Simulation summary

MoFe3Si2 [P4/mmm], -0.8% uniaxial strain along [001]; r²SCAN (remark: without LO-TO splitting); highest zone-center phonon frequency: 476 cm-1
Zr$_2$AgAl [#123], +1.5% uniaxial strain along [110]; r²SCAN; volume: 19.5 Å³/atom
Fr2AsOCl4F [I4mm], -1.6% uniaxial strain along [001]; r²SCAN; volume: 29.5 Å³/atom
LaY$_2$Cu [#99]; HSE (remark: doubtful); mean Fermi velocity: 2.705 10⁵ m/s
RbBaAgVSe$_4$ [#82]; r²SCAN; lowest optical phonon at the zone centre (negative if imaginary): 24.91 cm⁻¹
Cd$_2$Hg$_4$STe$_5$ [#156], +0.5% uniaxial strain along [1-100]; r²SCAN; lowest optical phonon at the zone centre (negative if imaginary): 13.49 cm⁻¹
MoRu$_3$ [#194], on the lattice of MoCo3; PBEsol+DMFT; largest lasting moment of a d shell in the paramagnet: 0.085 μB; largest instantaneous moment of a d shell: 1.722 μB; mass enhancement of the quasiparticles: 1.120
Sc$_2$NiIn [#123]; r²SCAN; density of states within about 0.2 eV of the Fermi level: 0.533 states/eV per atom; mean Fermi velocity: 5.156 10⁵ m/s
MgSbTe$_2$Br [#12], on the lattice of MgSbSe2Br; TASK; calculated band gap: 1.69 eV
3C-silicon carbide [#216], +0.75% shear strain between [110] and [001]; PET-MAD-S 1.6 (machine-learned potential); energy relative to the unstrained cell: 0.443 meV/atom; shear stress: 1.769 GPa
Ag$_2$GeS$_2$Te [#44]; MACE-MPA-0 (machine-learned potential); volume: 26.1 Å³/atom
HfSn$_2$O$_6$ [#162], on the lattice of HfPt2O6; HSE; calculated band gap: 5.28 eV
Hg5S2Te3 [R3m]; DFT-LDA; volume: 28.9 Å³/atom
MgAgZn$_2$ [#139]; r²SCAN; density of states within about 0.2 eV of the Fermi level: 0.247 states/eV per atom; mean Fermi velocity: 10.78 10⁵ m/s; Drude plasma energy (mean over directions): 7.468 eV; Drude plasma energy (in the basal plane): 8.065 eV; Drude plasma energy (along c): 6.101 eV; resistivity times mean free path, ρλ (mean over directions): 11.25 10⁻¹⁶ Ω m²
Ga3AsSb2 [P3m1], at 4 GPa; HISS+SOC (remark: doubtful); calculated smallest direct gap: 0.285 eV
MoPt2-type VPt$_2$ [#71], -1.5% biaxial strain in the (010) plane; MEAM (force field); energy relative to the unstrained cell: 7.886 meV/atom; mean in-plane stress, positive in tension: -5.633 GPa
Nb2V2GeSi [P4mm]; GGA-PBEsol; calculated band gap: 0.00 eV
In4GaPAs4 [R3m], +4.5% biaxial strain in the (0001) plane, other dimensions held; PET-OMat-S (machine-learned potential); lowest optical phonon at the zone centre (negative if imaginary): 34.01 cm⁻¹
MgCdZnSe$_3$ [#1]; r2SCAN+rVV10; mean electron effective mass: 0.15 m_e
Ca4ZnCd3Si4 [Imm2]; r²SCAN; density: 4.078 g/cm³; mean distance to the nearest neighbour: 2.744 Å; lattice constant a: 4.410 Å; lattice constant b: 16.30 Å; lattice constant c: 7.653 Å; mean distance from Zn to its 3 nearest neighbours: 2.483 Å
Ti$_2$Ru [#139]; HSE; calculated band gap: 0.00 eV
Cu$_3$Sn [#194], +2.25% shear strain between [1-100] and [11-20]; r²SCAN; mean distance to the nearest neighbour: 2.605 Å; shortest distance from Sn to its first shell of neighbours: 2.716 Å; longest distance from Sn to its first shell of neighbours: 2.797 Å
ordered Mo$_{0.5}$W$_{1.5}$Nb [#123]; r²SCAN; volume: 16.5 Å³/atom
Pb$_3$SnS$_4$ [#12]; HISS; calculated band gap: 0.63 eV
MgZrRhCu [#216]; GGA-PBEsol; lowest optical phonon at the zone centre (negative if imaginary): 111.1 cm⁻¹; electron-phonon coupling constant λ: 0.710; electrons' mean free path at 300 K: 2.852 nm
CsAg$_2$Cl$_2$I [#11]; r2SCAN+D3(BJ)-ATM+SOC (remark: doubtful: it includes the strain energy of another functional's geometry); formation energy: -1.15 eV/atom
PtZrF$_6$ [#148]; GGA-PBEsol; mean distance to the nearest neighbour: 2.033 Å; mean distance from the Pt site to its 6 nearest neighbours: 2.178 Å
D022 niobium trialuminide, -1.5% uniaxial strain along [100]; PET-OMat-S (machine-learned potential); volume: 15.9 Å³/atom
Fr2BaCl4 [I4/mmm]; r²SCAN; density: 3.795 g/cm³; mean distance to the nearest neighbour: 3.115 Å; lattice constant a: 5.953 Å; lattice constant c: 17.91 Å; mean distance from the Ba site to its 6 nearest neighbours: 2.988 Å
Y$_3$Ru$_2$Ni [#123], +1% biaxial strain in the (110) plane; r²SCAN; lowest optical phonon at the zone centre (negative if imaginary): 63.35 cm⁻¹
AlRuPdIn [#216]; GGA-PBEsol; formation energy: -0.44 eV/atom
beryllium oxide [#225]; r2SCAN0 (remark: doubtful: it includes the strain energy of another functional's geometry); energy relative to the zinc blende structure: 493.6 meV/atom